Calculations on CdAs in #186 with LAK (remark: doubtful: it includes the strain energy of another functional's geometry) yield a formation energy of 0.14 eV/atom. Calculations on ordered Mg₀.₇₅Zn₀.₂₅F₂ in #65 with GGA-PBEsol yield a formation energy of -3.25 eV/atom. With GGA-PBEsol, we obtain for RbPb2PBr2 in P-6m2 a formation energy of -0.82 eV/atom. With optB86b-vdW, we obtain for HfSnS₃Se in #156 (remark: doubtful: it includes the strain energy of another functional's geometry) a formation energy of -1.09 eV/atom. Calculations on HfNb₂N₃ in #164 with SevenNet-l3i5 (machine-learned potential) yield a formation energy of -1.22 eV/atom. With LDA, we obtain for ordered Si₀.₅Ge₀.₅ in #160 a formation energy of 0.02 eV/atom. Calculations on VMn2Hf in Fm-3m with GGA-PBE (remark: doubtful: it includes the strain energy of another functional's geometry) yield a formation energy of -0.12 eV/atom. With GGA-PBE, we obtain for ordered Na₁.₅Li₁.₅As in #156 a formation energy of -0.50 eV/atom. Calculations on BeZn4Te5 in I-4m2 with PET-OMAD-S (machine-learned potential) yield a formation energy of -0.38 eV/atom. Calculations on FePtPdNi in #47 with LAK (remark: doubtful: it includes the strain energy of another functional's geometry) yield a formation energy of -0.18 eV/atom. Calculations on Sr2PbSnO6 in Fm-3m with SevenNet-0 (machine-learned potential) yield a formation energy of -1.92 eV/atom. With PW91, we obtain for V₆NiSi in #200 (remark: doubtful: it includes the strain energy of another functional's geometry) a formation energy of -0.28 eV/atom. With LDA, we obtain for ordered PbS₀.₅Se₀.₅ in #115 a formation energy of -0.24 eV/atom. With GGA-PBEsol, we obtain for Ca₂TiNbSe₆ in #164 a formation energy of -1.16 eV/atom. Calculations on ZrHf₂IrSi₄ in #6 with LDA (remark: doubtful: it includes the strain energy of another functional's geometry) yield a formation energy of -0.71 eV/atom. With GGA-PBE, we obtain for TaWSe₄ in #187 (remark: doubtful: it includes the strain energy of another functional's geometry) a formation energy of -0.65 eV/atom.